MnPt5 [Cmmm]; r²SCAN, for its lowest face; surface energy 1.74 J/m²; work function 5.34 eV
Sc₃SiSe₂ [C2/c]; r²SCAN, for its lowest face; surface energy 0.67 J/m²; work function 3.49 eV
ZrMoN [P4/nmm]; r²SCAN, for its lowest face; surface energy 1.48 J/m²; work function 2.80 eV
ScNiAl₂ [Cmcm]; r²SCAN, for its lowest face; surface energy 1.64 J/m²; work function 3.20 eV